V_O + 2H defect close to the β-Ga<sub>2</sub>O<sub>3</sub>(-201)/amorphous Al<sub>2</sub>O<sub>3</sub> interface, 0.7 Å into the amorphous Al2O3 from interface 2
functional: HISS
remark: one site in one model; a metastable level in HSE06; the passivant doesn't stay bonded at the defect; its depth differs with its charge; the same calculation in HSE06 missed its lab check
(+4/+3) defect level above E<sub>V</sub> of β-Ga<sub>2</sub>O<sub>3</sub>: 4.43 eV
(+3/+2) defect level above E<sub>V</sub> of β-Ga<sub>2</sub>O<sub>3</sub>: 2.96 eV

Te-doped AlAs (F-43m, 3.4×10²⁰ cm⁻³, 1.56% of As sites substituted), periodic array of neutral dopants, at the undoped r2SCAN lattice, no spin-orbit coupling
functional: LAK on r2SCAN geometries
remark: the same calculation in HSE06 missed its lab check
optical effective mass of the undoped host in the rigid-band approximation at the same electron concentration: 0.404 m_0
unscreened plasmon energy of the undoped host at matched electron density in the rigid-band approximation (RBA): 1.08 eV

rupture of the Sn–N linkage of Sn(OH)<sub>3</sub>-NHSn(OH)<sub>3</sub>, a molecular model of the oxidised tin nitride surface, by the F⁻ anion in aqueous medium, 3 further explicit waters, etchant at 1 mol/L, a path on which the metal first binds the new group
functional: LC-ωPBE-D3(BJ)/SMD//B3LYP-D4
remark: this method missed its lab check; includes the metal's uptake of water; the metal may hold too few waters; forms with a further bridge, which can be much lower, were left out
free energy of TS1 (Sn–F formation with H transfer) relative to the isolated reactants at 25 °C: -62.8 kJ mol⁻¹
Gibbs energy at 25 °C of the second transition state, where the tin–nitrogen bond breaks, referenced to infinitely separated reactants: -48.6 kJ mol⁻¹

ordered Hf<sub>0.5</sub>Zr<sub>0.5</sub>O<sub>2</sub> (Pc, monoclinic), F<sub>O</sub>–F<sub>O</sub> center, polar orthorhombic phase, Hf and Zr in alternate (001) planes, charge +1, spin 1/2, on the O site with 1 Hf and 2 Zr at a mean 2.11 Å and the O site with 2 Hf and 1 Zr at a mean 2.11 Å, about C1 symmetry, nucleus: Zr with 5 O at 2.13 to 2.22 Å and 2 F at 2.18 to 2.33 Å, with the most spin
functional: r2SCAN on HSE06 geometries
remark: hardly checked against measurements for such a metal; this charge is never the stable one; much of the isotropic part may be the PAW potential's error; the isotropic part is numerically unsure by about 3 MHz; the orbital term is left out, and may be large; the isotropic part lacks core polarization; in a test radical the isotropic part was over 25% off the all-electron value
⁹¹Zr isotropic hyperfine coupling constant: 78.7 MHz

gaseous InCl2(OCH2CF3), name: dichloro(2,2,2-trifluoroethoxo)indium
functional: binary-encounter-Bethe (BEB) theory on G0W0 levels//ωB97X-D3(BJ)
remark: not checked against measurements
ionization rate constant K<sub>iz</sub> for Maxwellian electrons at T<sub>e</sub> = 2 eV: 2.3e-16 m³/s
ionization rate constant K<sub>iz</sub> for Maxwellian electrons at T<sub>e</sub> = 3 eV: 2.4e-15 m³/s
ionization rate constant K<sub>iz</sub> for Maxwellian electrons at T<sub>e</sub> = 5 eV: 1.8e-14 m³/s
ionization rate constant K<sub>iz</sub> for Maxwellian electrons at T<sub>e</sub> = 10 eV: 1.1e-13 m³/s

indium monophosphide (F-43m, cubic), nickel on the indium sublattice at the P-core 30° Shockley partial dislocation, Burgers vector 1/6⟨112⟩, line along ⟨110⟩, glide plane (111), core structure: glide set, with its core atoms paired along the line, one defect per 16.7 Å of line
functional: HSE06 on r2SCAN geometries
remark: the same calculation in r2SCAN missed its lab check in Si; includes the potential of a charged line, which depends on the cell
binding energy to the dislocation in charge state -1 (positive = attractive): 0.47 eV

gas-phase ligand exchange between SnH<sub>3</sub>Cl and BH<sub>3</sub> to form SnH<sub>4</sub> and BH<sub>2</sub>Cl
functional: transition-state theory with Eckart tunneling on CCSD(T)//ωB97X-D3(BJ)
remark: not checked against measurements; overstated, as the saddle lies below the reactants; its basis overbinds saddles with such heavy atoms, so the barrier is probably too low
log10(k<sub>∞</sub>/cm³ molecule⁻¹ s⁻¹) at 100 °C: -14.5
log10(k<sub>∞</sub>/cm³ molecule⁻¹ s⁻¹) at 200 °C: -14.1
log10(k<sub>∞</sub>/cm³ molecule⁻¹ s⁻¹) at 300 °C: -13.9
log10(k<sub>∞</sub>/cm³ molecule⁻¹ s⁻¹) at 400 °C: -13.7

ordered Sc<sub>0.125</sub>Al<sub>0.875</sub>N (Cm, monoclinic), Cd<sub>Sc</sub>, an ordered alloy, in the growth that favours it most, with chemical potentials relative to the elements of 0 eV for Cd and -3.33 eV for Sc
functional: r2SCAN with HSE06 band edges
remark: the host itself is unstable; the chemical potentials are unsure; an unsure finite-size correction; not checked against measurements
ΔE<sub>f</sub>(q = +3) with the Fermi energy at the VBM: 3.43 eV

hafnium(IV) silicate (I4<sub>1</sub>/amd, tetragonal), V<sub>O</sub>–Y<sub>Hf</sub> center, charge 0, spin 1/2, about Cs symmetry, nucleus: O with 1 Si at 1.62 Å and 2 Hf at 2.22 to 2.24 Å, 1.62 Å from the atom with the most spin
functional: HSE06
remark: this charge is never the stable one
integrated p spin density inside the atomic PAW sphere: 0.063 electrons

silicon vacancy near the interface of HfO<sub>2</sub>/SiO<sub>2</sub> on the (001) surface of Si, 7.2 Å into the Si from interface 1, the upper (001) face of Si against SiO2, at a site bonded to 4 Si
functional: HISS
remark: one site in one model; a nearby site is lower; a lower state of another sort isn't counted; the same calculation in HSE06 missed its lab check
U_eff (q = +1): 0.58 eV

clean hexagonal La<sub>2</sub>O<sub>3</sub>(0001), O atom (in C5H7O2; bonded to C, and to 2 La of the surface) of reacted acetylacetone (enol) (split into C5H7O2 (on La) and H (on O)), coverage 0.83 per nm²
functional: r2SCAN ΔSCF on r2SCAN+rVV10 geometries
remark: not checked against measurements; other products may be lower; a little less sure, as it converged slowly
O 1s binding energy shift relative to O bonded to C in gas-phase acetylacetone: -1.07 eV
O 1s final-state (relaxation) shift relative to O bonded to C in gas-phase acacH: -1.42 eV

α-cristobalite SiO2(101) with 2.4 OSiMe3 and 2.4 OH per nm², S atom (in O2S; bonded to 2 O, and to C of the surface) of reacted SO2 (turned into CH3O2S (with CH3 from the slab, on Si)), coverage 0.61 per nm²
functional: r2SCAN ΔSCF on r2SCAN+rVV10 geometries
remark: not checked against measurements; one of several forms of this termination; other products may be lower
XPS chemical shift of S 2p3/2 vs. S bonded to 2 O in SO<sub>2</sub>(g): -3.31 eV
S 2p3/2 CLS in the initial-state approximation, relative to S bonded to 2 O in an isolated SO<sub>2</sub> molecule: -1.63 eV
S 2p3/2 BE shift due to final-state effects, referenced to S with 2 bonded O neighbors in SO<sub>2</sub> vapor: -1.68 eV